First-principles data

Formula, Symmetry, System, Method, Remark, Result
monoclinic ZrO2, P21/c, "C on O's site next to Sc on Zr's site, charge 0, spin 1/2, on the O site with 3 Zr at a mean 2.09 Å, about C1 symmetry, nucleus: O with 3 Zr at 2.01 to 2.11 Å, 2.82 Å from the atom with the most spin", DFT-HSE06, this charge is never the stable one, isotropic ¹⁷O hyperfine coupling a -7.07 MHz; axial ¹⁷O hyperfine coupling b (A∥ = a + 2b) -2.45 MHz; quadrupole coupling eQVzz/h of ¹⁷O 0.92 MHz; field-gradient asymmetry η 0.71; net spin on the atom (in its Voronoi cell) 0.014 electrons; net s spin on the atom (in its PAW sphere) 0.001 electrons
HfO2, Pca21, "F on O's site next to Si on Hf's site, charge 0, spin 1/2, on the O site with 3 Hf at a mean 2.10 Å, about C1 symmetry, nucleus: O with 1 Si at 1.72 Å and 3 Hf at 2.27 to 2.33 Å, 1.72 Å from the atom with the most spin", DFT-HSE06, this charge is never the stable one; the electron may be partly the host's own, net p spin on the atom (in its PAW sphere) 0.035 electrons
InP, -, "substitutional nitrogen on the phosphorus site adjacent to a hydrogen interstitial defect (N_P–Hᵢ), charge +1, C3v symmetry, local vibrational mode: the 3rd highest of 4, 2-fold degenerate", PBEsol at r2SCAN's lattice, -, "harmonic wavenumber (64-site cell, one k-point) 405 cm-1"
rock-salt ZrN, Fm-3m, substitutional rhodium on the zirconium site (Rh_Zr), RPBE, not checked against measurements, relaxation volume 2.8 Å³; slope of the formation energy with tensile biaxial strain in the (001) plane -66 meV/%; slope of the formation energy with tensile strain under uniaxial stress along [100] -27 meV/%
Ta, P4₂/mnm, silver interstitial defect (Agᵢ), PBEsol on r2SCAN geometries, not checked against measurements, solution energy (against bulk Ag) 4.24 eV
"sulfur-substituted monoclinic Hf₀.₅Zr₀.₅O₂, space group P21/c, with S on 1.56% of anion sites", -, "stress-free, one quasi-random Hf16Zr16O63S cell", r2SCAN+rVV10, -, effective coordination number of Hf 6.7; mean bond length of Hf 2.132 Å; effective coordination number of Zr 6.7; mean bond length of Zr 2.147 Å; effective coordination number of O 3.4; mean bond length of O 2.138 Å
α-Al₂O₃, R-3c, "substitutional rhodium on the aluminum site (Rh_Al), charge -2, spin 1, about C3 symmetry, nucleus: O with 3 Al at 1.78 to 1.91 Å and 1 Rh at 2.27 Å, 2.27 Å from the atom with the most spin, mean of 3 alike", r2SCAN on HSE06 geometries, -, quadrupole coupling eQVzz/h of ¹⁷O 2.31 MHz; net spin on the atom (in its Voronoi cell) 0.067 electrons
"metal–ferroelectric–metal stack (P4mm KNbO₃ (001) film, RuAl (001) electrodes with Ru termination, short-circuited)", -, "16 cation planes thick, ending in NbO2 below and KO above, CsCl-type RuAl strained to fit the film, abrupt single-domain model, polarized away from the top interface, planes counted from the interface that the polarization points away from", r2SCAN+rVV10, not checked against measurements; the electrode is strained by up to 5.8%, out-of-plane polar cation-anion offset in cation plane 7 0.08 Å; out-of-plane polar cation-anion offset in cation plane 8 0.13 Å; out-of-plane polar cation-anion offset in cation plane 9 0.08 Å; out-of-plane polar cation-anion offset in cation plane 10 0.13 Å; out-of-plane polar cation-anion offset in cation plane 11 0.08 Å; out-of-plane polar cation-anion offset in cation plane 12 0.13 Å
amorphous Ga-Zn mixed oxide with a molar Ga-to-Zn ratio of 5:1, -, "Ga atom (bonded to 4 O; 2.62 Å from the defect) at interstitial H (charge -1; as H on metal; nearest metals Ga at 1.5 Å, Ga at 2.4 Å, Ga at 2.6 Å, Ga at 3.0 Å and Ga at 3.1 Å)", DFT-r2SCAN, such values missed their lab check; a learned potential made the glass; usually not the lowest form at this charge, quadrupole coupling C_Q of ⁷¹Ga 10.8 MHz; field-gradient asymmetry η 0.36
β-phase Ga₂O₃ (010) facet with a hydroxyl layer of 5.8 terminally bound and 5.8 bridge-bonded OH per nm², -, "N atom (in C9H17N2Zr; bonded to 2 C and Zr, and to Ga of the surface) of the adsorbed product of the step O-H* + ZrCp(NMe2)3 → O-Zr(C5H5)(NMe2)2* + HNMe2, coverage 0.73 per nm²", PBEsol ΔSCF on r2SCAN+rVV10 geometries, "its lab check passed, but had no case like this; the product may have lower forms", "core-level N 1s binding energy (from the vacuum level of the adsorbate-free surface, calibrated to one measured line) 403.00 eV"
wurtzite AlN, P63mc, "Hf on Al's site next to Y on Al's site, charge -1, spin 1, about Cs symmetry, nucleus: Al with 4 N at 1.86 to 1.93 Å, 3.05 Å from the atom with the most spin", DFT-HSE06, -, quadrupole coupling eQVzz/h of ²⁷Al -3.13 MHz; field-gradient asymmetry η 0.40; net spin on the atom (in its Voronoi cell) 0.014 electrons; net s spin on the atom (in its PAW sphere) 0.004 electrons; net p spin on the atom (in its PAW sphere) 0.003 electrons; net d spin on the atom (in its PAW sphere) 0.003 electrons
"bare (0001) surface of α-quartz SiO₂, closed by siloxane bridges", -, "one impact of a neutral 25 eV Kr atom, incident along the normal, aimed at a point 0.1 Å from the highest Si atom, on a line that passes 1.57 Å from O at the top and 1.51 Å from O 0.1 Å below the top, slab at 0 K, depths below the host's highest atom, negative above it", r2SCAN molecular dynamics, "one trajectory, not a mean", kinetic energy of the projectile (at 106.8 fs) 0.93 eV; kinetic energy of the projectile (at 147.7 fs) 1.06 eV
product complex of the gas-phase ligand exchange SiH(CH3)2(N(CH3)2) + Al(CH3)3 → Si(CH3)3(N(CH3)2) + AlH(CH3)2, -, singlet, PW6B95-D3(BJ)//ωB97X-D3(BJ), not checked against measurements, enthalpy at 298 K relative to the separated reactants -111.5 kJ/mol
MgO, -, "substitutional sodium on the magnesium site adjacent to a magnesium vacancy (Na_Mg–V_Mg), charge +1, spin 2, about C2v symmetry, nucleus: Na with 6 O at 2.21 to 2.25 Å, part of the defect, 2.25 Å from the atom with the most spin", r2SCAN on HSE06 geometries, the isotropic part lacks core polarization, isotropic ²³Na hyperfine coupling a -2.20 MHz; axial ²³Na hyperfine coupling b (A∥ = a + 2b) -0.28 MHz
a 5-atom Ni cluster on β-Si3N4(10-10) with 4.5 NH2 and 4.5 NH per nm², -, -, r2SCAN+rVV10, "this method missed its lab check; reactions weren't searched for, so a lower one may exist", "energy of a form that breaks surface bonds, relative to the lowest intact form -0.87 eV"
an extra Rh atom in amorphous ZrO2, -, "charge -1, Fermi level at mid-gap, mean over cells' lowest sites", HSE06 on r2SCAN geometries, not checked against measurements; a learned potential made the glass, solution energy (against a free Rh atom) -1.17 eV
aqueous cleavage of the Si-O bond of Si(OH)₃-OB(OH)₂ (a cluster model of borosilicate glass) by OH⁻ with N(CH₃)₄⁺, -, "3 further explicit waters, etchant at 1 mol/L, its parts already together, associative path", ωB97M-V/SMD//B3LYP-D4, this method missed its lab check; the change with temperature is unreliable, "Gibbs energy barrier at 80 °C (largest rise from the reactants or any minimum reached first) 57.3 kJ/mol; log10 of the Eyring rate per bond in s⁻¹ (80 °C, 1 mol/L of preassociated etchant) 4.4"
bilayer of PtSSe (Se-Pt-S from the bottom) on H-MoTe2 midway between AbA BcA and AbA CaB stacking, -, "sites lettered from the bottom, anions in capitals, strained to a common lattice", HSE06-D3(BJ) on r2SCAN+rVV10 geometries, "not checked against measurements; sensitive to the layer spacing, which this method didn't relax", energy relative to AbA BcA stacking 45.18 meV per unit cell
bare rutile SnO2(110), -, "ordered monolayer of the alcohol C8H18O (R-OH → RO* + H*, R = octyl, H* on a surface anion), 3.11 molecules per nm², 2 per cell", rev-vdW-DF2, this kind of calculation missed its lab check; sensitive to the slab's thickness; such tilts were far too large, mean tilt of the tails from the surface normal 59.5 degrees
Ni, -, "silver–vacancy pair (Ag_Ni–V_Ni), in the lowest form on its migration path", RPBE, this method missed its lab check, lowest principal value of the elastic dipole (positive if it expands the crystal) 1.2 eV; middle principal value of the elastic dipole (positive if it expands the crystal) 4.4 eV; highest principal value of the elastic dipole (positive if it expands the crystal) 5.0 eV
amorphous In-Zn oxide (In:Zn = 1:1), -, "O atom (bonded to 2 In and 1 Zn; to 3 In and 1 Zn without the defect; 3.70 Å from the defect) at an O vacancy with one H 3.6 Å away (charge -1; as H on metal; the missing O was bonded to 1 In and 3 Zn; the metals nearest to the vacant site are In at 2.0 Å, Zn at 2.1 Å, In at 2.4 Å, In at 2.6 Å and Zn at 3.1 Å)", DFT-r2SCAN, "not checked against measurements; a learned potential made the glass; it may ionize in a larger cell; metals trap two of the electrons, and in HSE06 such forms are almost never as stable as charge +1; without the cell's charged background, about 0.2 eV higher per unit of positive charge; with the core hole its sign may differ", initial-state O 1s binding-energy shift (relative to its element's mean in the defect-free film) 0.04 eV; initial-state O 1s binding-energy shift (relative to the same atom without the defect) -0.16 eV
amorphous Ga-Zn oxide (Ga:Zn = 2:1), -, "Ga atom (with a share of the trapped electrons; neighbours O at 1.86, 1.95 and 2.01 Å; nearest metal Zn at 2.42 Å; 1.7 Å from the defect) at an O vacancy with one H 2.3 Å away (charge -1; as H on metal; the missing O was bonded to 2 Ga and 1 Zn; the metals nearest to the vacant site are Zn at 1.2 Å, Ga at 1.7 Å, Ga at 2.5 Å, Ga at 3.0 Å and Ga at 3.1 Å)", DFT-r2SCAN, such values missed their lab check; a learned potential made the glass; metals trap two of the electrons, quadrupole coupling C_Q of ⁷¹Ga -33.2 MHz; field-gradient asymmetry η 0.29
ordered Hf₀.₅Zr₀.₅O₂, Pc, "substitutional antimony on the hafnium site (Sb_Hf), net spin 1 μB at charge -2 and 0 μB at charge -3, in a metastable form at charge -3", DD-r2SCAN + one-dimensional multiphonon theory with HSE06 coupling, "one charge is never the lowest (negative U); the same atoms are lower as another defect; from an extrapolated curve; such values missed their lab check badly, and real capture can be far faster", direct multiphonon capture cross-section at 300 K (electron capture at charge -2) 4.7e-19 cm²
reaction Ti(CH3CH(CH2)CH3)CpCl2* → Ti(CH3C(CH2)CH3)CpCl2* + H* on Al-terminated γ-TiAl(110), -, -, harmonic transition-state theory on RPBE//rev-vdW-DF2, "may include the slab's own magnetism; the barrier may be far too high, as the path may not begin at the reactant's lowest pose; further bonds break past the saddle", "log10 of the forward rate constant in s⁻¹ (200 °C) 6.8; log10 of the forward rate constant in s⁻¹ (300 °C) 7.9; log10 of the forward rate constant in s⁻¹ (400 °C) 8.7; log10 of the backward rate constant in s⁻¹ (300 °C, per site at unit coverages) 6.6"
gaseous AlCl2(OCH2CF3), -, "name: dichloro(2,2,2-trifluoroethoxo)aluminium", G0W0@ωB97X-D3(BJ)//ωB97X-D3(BJ), -, "binding energy of occupied level 1 (counted from the highest, with levels of like energy grouped) 11.6 eV"
hexagonal La₂O₃, P-3m1, "substitutional cobalt on the lanthanum site (Co_La), net spin 4 μB at charge 0 and 3 μB at charge -1", HISS, "such barriers missed their lab check, and real ones can be far lower", classical capture barrier from the configuration-coordinate curves (electron capture at charge 0) 1.01 eV; Marcus capture barrier (electron capture at charge 0) 0.85 eV
C_Si near the 4H-SiC(1-100)/SiO₂ interface, -, "2.7 Å into the amorphous SiO2 from interface 1, at a site bonded to 4 O", TASK, one site in one model; shallow levels aren't counted, stable charge across the gap of 4H-SiC 0.00 e
(111) facet of BaF₂, -, "reaction Ba(NH3)* + 2 F* → Ba vacancy + BaF2(NH3)(g) at a top Ba atom (originally bonded to 7 F), 1.48 nm² cell", r2SCAN+rVV10, not checked against measurements, desorption energy of the etch product 5.75 eV
GaP, -, "substitutional tin on the phosphorus site (Sn_P), in its lowest form at each charge", DFT-HSE06, not checked against measurements, lowest principal value of the elastic dipole (positive if it expands the crystal) (charge 0) 4.7 eV; middle principal value of the elastic dipole (positive if it expands the crystal) (charge 0) 10.7 eV; highest principal value of the elastic dipole (positive if it expands the crystal) (charge 0) 10.7 eV
tetragonal SrTiO₃, -, "substitutional technetium on the titanium site (Tc_Ti), charge 0, spin 3/2, about C1 symmetry, nucleus: Ti with 6 O at 1.88 to 2.05 Å, 3.9 Å from the atom with the most spin, mean of 3 alike", PBEsol on HSE06 geometries, some of the distortion may be the host's own, net spin on the atom (in its Voronoi cell) 0.045 electrons
SiO₂/Si(001) (model 3), -, Si atom (bonded to 4 Si at 2.31 to 2.36 Å; 2.4 Å from the defect's centre; 4.8 Å into the Si from the interface) at a Si vacancy (charge +1; spin moment 1 μB; 3.4 Å into the Si from the interface) in a stack, r2SCAN ΔSCF on HSE06 geometries, atoms' shifts narrowly missed their lab check; one small model of the interface; the mean of any spin-split line; atoms move off their sites; the defect has rebonded away from its first site; the frozen core made Si's shifts 12% too large in test molecules, core-level Si 2p binding-energy shift (relative to the mean line inside the Si without the defect) 0.12 eV
Ti₂AlC, P6₃/mmc, Auᵢ migration, DFT-r2SCAN, not checked against measurements, migration barrier (within the (001) plane) 0.31 eV; upper bound on the migration barrier (in all three dimensions) 8.89 eV; solution energy at the highest saddle (against bulk Au) 0.42 eV